According to PBEsol ΔSCF on r2SCAN+rVV10 geometries, a surface Zn atom (bonded to 4 O, and to Ti of the adsorbate; 1.4 Å below the adsorbate-free surface's top heavy atom) beside the adsorbed product of the step Ti(OiPr)4 → Ti(OiPr)3* + OiPr* on bare wurtzite ZnO(10-10) (coverage 0.75 per nm²) (remark: its lab check passed, but had no case like this; its calibration, in a metal, may not carry over; the product may have lower forms) has a Zn 2p3/2 BE (vs. E_vac of the adsorbate-free surface, one-point calibration to experiment) of 1026.67 eV.